Simulation summary

N_O in amorphous Ga-Zn oxide (Ga:Zn = 2:1) (3-fold O site, pre-defect distances 1.82/1.95 Å to Ga and 1.98 Å to Zn) was studied in HSE06 hybrid DFT (remark: a learned potential made the glass; not checked against measurements, and a related check on crystals missed; a single hole may be bound too weakly; one site in one model), where its donor ionization energy (+1/0) equals 0.96 eV, its acceptor level (0/-1) below Ec equals 0.78 eV, its donor level (+1/0) above Ev equals 2.20 eV and its acceptor ionization energy (0/-1) equals 2.38 eV.

self-trapped holes (a peroxide at charge +2) in amorphous InGaZnO4 (cooled at 270 K/ps) (on atoms up to a few Å from an O site at the VB top, whose original bonds measured 1.94, 1.99 and 2.00 Å to Zn and 2.22 Å to In) was studied in DD-PBE0 (remark: a learned potential made the glass; not checked against measurements, and a related check on crystals missed; one site in one model), where its transition level (+2/0) below Ec equals 1.69 eV and its transition level (+2/0) above Ev equals 1.89 eV.